{"formula": "Dy₃O₄Br", "sg": "Cmcm", "xc": "DFT-r2SCAN", "formation energy [eV/atom]": -3.67}
{"formula": "ordered CaSe₀.₂S₀.₈", "sg": "C2/m", "xc": "DFT-r2SCAN", "hole effective mass along [010] [mₑ]": 0.52, "effective mass of holes at 20° to the a-axis [mₑ]": 0.98, "hole eff. mass (20° from ab-plane normal) [mₑ]": 1.3}
{"formula": "Sc₃BiAsO", "sg": "P2₁/m", "xc": "DFT-r2SCAN", "ε2 at 3 eV excluding the intraband (Drude) term": 11, "ε2 at 5 eV excluding the intraband (Drude) term": 7.6}
{"formula": "CsK₂BAs₂", "sg": "C2/c", "xc": "DFT-HSE06", "calculated Eg (direct) [eV]": 2.58, "calculated energy gap including spin-orbit interaction [eV]": 2.07}
{"formula": "La₂Ru", "sg": "C2/m", "xc": "r2SCAN+rVV10", "reflectivity for light of wavelength 450 nm [%]": 57, "reflectivity for light of wavelength 550 nm [%]": 57, "reflectivity for light of wavelength 633 nm [%]": 56, "reflectivity for light of wavelength 650 nm [%]": 55}
{"formula": "CsRbTeSe3", "sg": "C2/m", "xc": "r2SCAN+rVV10", "Rb quadrupolar coupling constant CQ (absolute value) [MHz]": 14.8, "highest zero-field quadrupole resonance frequency of the Rb nuclei [MHz]": 7.79, "zz component of the Te electric-field-gradient tensor in its principal axis system [×10²¹ V/m²]": -34.6, "EFG asymmetry parameter η at the Te site": 0.04}
{"formula": "Ra₆Po₅", "sg": "C2/m", "xc": "r2SCAN+rVV10", "interstitial electron count per f.u.": 0.56}
{"formula": "TiTaBi", "sg": "P4/nmm", "xc": "r2SCAN+rVV10", "Ta quadrupolar coupling constant CQ (absolute value) [MHz]": 1203, "highest zero-field quadrupole resonance frequency of the Ta nuclei [MHz]": 258, "zz component of the Bi electric-field-gradient tensor in its principal axis system [×10²¹ V/m²]": -29.9, "EFG asymmetry parameter η at the Bi site": 0.00, "Bi quadrupolar coupling constant CQ (absolute value) [MHz]": 305, "highest zero-field quadrupole resonance frequency of the Bi nuclei [MHz]": 50.8}